r²SCAN+rVV10 run on Ta7Mo [Cmmm] finished: N(E) within ~0.2 eV of EF = 1.128 states/eV per atom